Hf6O (space group C2/m)
functional: r²SCAN
density of electronic states g(E) within roughly 0.4 eV on either side of the Fermi level: 0.568 states/eV per atom

cubic Ni4CuIn (space group F-43m), point defect Zn(Ni), site fraction 1/16
functional: OFR2
remark: not the ground state; doubtful
density of electronic states g(E) within roughly 0.4 eV on either side of the Fermi level: 0.990 states/eV per atom

monoclinic ordered Sn0.4Ge0.6 (space group C2/m)
functional: r²SCAN
density of electronic states g(E) within roughly 0.4 eV on either side of the Fermi level: 0.079 states/eV per atom

triclinic Hf3Ta2NbC6 (space group P-1), point defect V(C)[0] (next to 3 Hf, 2 Nb and 1 Ta), periodic cell with 24 atoms
functional: HSE
density of electronic states g(E) within roughly 0.4 eV on either side of the Fermi level: 0.246 states/eV per atom

damiaoite (PtIn2), point defect Na(In), site fraction 1/16
functional: HSE
density of electronic states g(E) within roughly 0.4 eV on either side of the Fermi level: 0.323 states/eV per atom

monoclinic CuMn2Ge2 (space group P2/c)
functional: LDA
density of electronic states g(E) within roughly 0.4 eV on either side of the Fermi level: 0.566 states/eV per atom
spin polarization near E_F: -3.53 %
maximum local spin moment: 2.194 Bohr magnetons

La2Au3AgAl4 (space group P-4m2)
functional: r2SCAN+SOC
density of electronic states g(E) within roughly 0.4 eV on either side of the Fermi level: 0.498 states/eV per atom

orthorhombic AgCu4AuSn2 (space group Amm2), point defect Zn(Ag), site fraction 1/4
functional: optPBE-vdW
density of electronic states g(E) within roughly 0.4 eV on either side of the Fermi level: 0.265 states/eV per atom

orthorhombic Ru3CuAl4 (space group Pmmm)
functional: r2SCAN+rVV10+SOC
density of electronic states g(E) within roughly 0.4 eV on either side of the Fermi level: 0.281 states/eV per atom

tetragonal Zr3Se2 (space group I4/mmm), point defect C(Se), dopant: C, 3.85%
functional: HSE
density of electronic states g(E) within roughly 0.4 eV on either side of the Fermi level: 0.318 states/eV per atom

monoclinic Hf4ZnN2 (space group P2_1/m)
functional: GGA-PBEsol
density of electronic states g(E) within roughly 0.4 eV on either side of the Fermi level: 0.321 states/eV per atom

hexagonal ZrPtSi (space group P6_3mc), point defect Fe(Pt), site fraction 1/12
functional: r2SCAN+rVV10
density of electronic states g(E) within roughly 0.4 eV on either side of the Fermi level: 0.270 states/eV per atom

tetragonal YRu2Zn2C (space group P4/mmm)
functional: MVS
density of electronic states g(E) within roughly 0.4 eV on either side of the Fermi level: 0.470 states/eV per atom

CaCu2O3 (space group Pmmn), Ag substituting for Cu, 1 in 16
functional: GGA-PBEsol
remark: doubtful: the cells may differ in a second way, such as a distortion that only some of them made, so their differences needn't come from the stated change
density of electronic states g(E) within roughly 0.4 eV on either side of the Fermi level: 0.250 states/eV per atom

trigonal Zr3Ta2AlC2 (space group P3m1), point defect Cd(Al), site fraction 1/4
functional: HSE
density of electronic states g(E) within roughly 0.4 eV on either side of the Fermi level: 0.503 states/eV per atom

orthorhombic YSc2O4 (space group Cmcm), point defect O(i)[0], periodic cell with 42 atoms
functional: r2SCAN+D3(BJ)-ATM
density of electronic states g(E) within roughly 0.4 eV on either side of the Fermi level: 0.133 states/eV per atom

tetragonal Ba2Bi (space group I4/mmm)
functional: rev-vdW-DF2
density of electronic states g(E) within roughly 0.4 eV on either side of the Fermi level: 0.645 states/eV per atom

NaCl-type GaTe, point defect Se(Te), site fraction 1/16
functional: GGA-PBEsol
density of electronic states g(E) within roughly 0.4 eV on either side of the Fermi level: 0.375 states/eV per atom

trigonal Ti10Ga6N (space group P-31m), point defect W(Ti) (site 2 of 3), site fraction 1/20
functional: r²SCAN
density of electronic states g(E) within roughly 0.4 eV on either side of the Fermi level: 0.812 states/eV per atom

orthorhombic Ti2Ir3Pt3 (space group Pmmm)
functional: SOGGA
density of electronic states g(E) within roughly 0.4 eV on either side of the Fermi level: 0.478 states/eV per atom

monoclinic MoInO4 (space group P2_1/c)
functional: BLYP
density of electronic states g(E) within roughly 0.4 eV on either side of the Fermi level: 0.390 states/eV per atom
spin polarization near E_F: 27.14 %
maximum local spin moment: 0.445 Bohr magnetons

orthorhombic Sr2IrPtSn4 (space group Amm2)
functional: HSE
density of electronic states g(E) within roughly 0.4 eV on either side of the Fermi level: 0.317 states/eV per atom

CrTi3TaC5 (space group R3m), Mn substituting for Cr, 1 in 4
functional: r²SCAN
remark: doubtful: the cells may differ in a second way, such as a distortion that only some of them made, so their differences needn't come from the stated change
density of electronic states g(E) within roughly 0.4 eV on either side of the Fermi level: 0.267 states/eV per atom
spin polarization near E_F: 9.59 %
total spin moment per cell: 7.042 Bohr magnetons

Mn10FeOs (space group P1)
functional: HSE
density of electronic states g(E) within roughly 0.4 eV on either side of the Fermi level: 0.641 states/eV per atom

NiAs-type AlAs
functional: HSE
remark: doubtful
density of electronic states g(E) within roughly 0.4 eV on either side of the Fermi level: 0.176 states/eV per atom

Zr2V3Al (space group R-3m), Si substituting for Al, 1 in 4
functional: AM05
density of electronic states g(E) within roughly 0.4 eV on either side of the Fermi level: 1.507 states/eV per atom

rhombohedral HfTi4C2N3 (space group R3m)
functional: LDA
density of electronic states g(E) within roughly 0.4 eV on either side of the Fermi level: 0.339 states/eV per atom

rhombohedral NaRuBi2O6 (space group R3), point defect Ru(Bi)[0] (site 1 of 2), periodic cell with 30 atoms
functional: r²SCAN
density of electronic states g(E) within roughly 0.4 eV on either side of the Fermi level: 0.517 states/eV per atom

trigonal Hf3FeCo2 (space group P-3m1), point defect Co(Hf)[0] (next to 4 Co and 4 Fe), periodic cell with 36 atoms
functional: r²SCAN
density of electronic states g(E) within roughly 0.4 eV on either side of the Fermi level: 0.467 states/eV per atom
spin polarization near E_F: 30.96 %
total spin moment per cell: 14.26 Bohr magnetons
maximum local spin moment: 1.993 Bohr magnetons

tetragonal Sc4Ge2O (space group I4/mmm), point defect Si(Ge), site fraction 1/10
functional: r²SCAN
density of electronic states g(E) within roughly 0.4 eV on either side of the Fermi level: 0.751 states/eV per atom

hexagonal URuAl (space group P-62m), point defect Al(i)[0], periodic cell with 27 atoms
functional: LDA
density of electronic states g(E) within roughly 0.4 eV on either side of the Fermi level: 1.659 states/eV per atom
spin polarization near E_F: 20.86 %
total spin moment per cell: 7.047 Bohr magnetons
maximum local spin moment: 1.278 Bohr magnetons

tetragonal Sr2IrCoSi2 (space group P-4m2)
functional: r²SCAN
density of electronic states g(E) within roughly 0.4 eV on either side of the Fermi level: 0.496 states/eV per atom